Calculated properties

PET-OMAD-S (machine-learned potential) gives Cd5ZnSSe5 [R3] a volume of 26.5 Å³ per atom.
PET-OMAD-S (machine-learned potential) predicts that Zr4S2Se5Te [P3m1] (remark: doubtful: it includes the strain energy of another functional's geometry) has a formation energy of -1.34 eV per atom.
HSE06 hybrid DFT gives KAuS3 [C2/c] a lattice constant a of 6.460 Å, a lattice constant b of 12.44 Å, a lattice constant c of 7.515 Å, a density of 3.697 g/cm³, a mean distance to the nearest neighbour of 2.351 Å and a β of the conventional cell of 98.89 °.
HISS predicts that rubidium dibromoiodide (RbIBr2) [P6_3/mmc] has a theoretical smallest direct gap of 3.582 eV, a hole mass (harmonic mean over directions) of 2.041 m_e, an elastic constant C11 of 8.12 GPa, an elastic constant C12 of 5.37 GPa, an elastic constant C13 of 6.87 GPa and an elastic constant C33 of 15.68 GPa.
r2SCAN meta-GGA predicts that SrAu5 [P6/mmm] has a formation energy of -0.48 eV per atom.
optB86b-vdW gives RbOsF6 [R-3m] a net magnetic moment of 0.38 μB per atom.
DFT (PBEsol) gives BaMoO4 [I41/amd] a lowest optical phonon at the zone centre (negative if imaginary) of 60.54 cm⁻¹, a mean electronic relative permittivity of 3.198, a mean lattice thermal conductivity at 300 K of 2.869 W/(m K), a lattice thermal conductivity across the c axis at 300 K of 2.285 W/(m K), a mean lattice thermal conductivity at 300 K with a single isotope of each element of 2.880 W/(m K) and a long-wavelength refractive index (mean over directions) of 1.788.
HSE06 hybrid DFT predicts that PbZnSn2Se4 [C2/m] has a theoretical smallest direct gap of 0.996 eV.
DFT (PBEsol) predicts that WSi5C6 [P3m1] has a formation energy of -0.07 eV per atom.
DFT-LDA predicts that rutile-type ruthenium dioxide (remark: without LO-TO splitting) has a highest zone-center phonon frequency of 740 cm⁻¹. Measurements on it find a highest zone-centre phonon of 716 cm⁻¹ (rutile, single crystal, B2g, highest of Raman-active modes only, Raman scattering).
r2SCAN meta-GGA gives MnSnTaS6 [P3m1] a density of states within about 0.2 eV of the Fermi level of 0.296 states/eV per atom, a spin polarisation near the Fermi level of 28.04 % and a largest spin moment on one atom of 3.305 μB.
revM11 predicts that PF5 [P63/mmc] (at 1.5 GPa) has a theoretical band gap of 15.94 eV.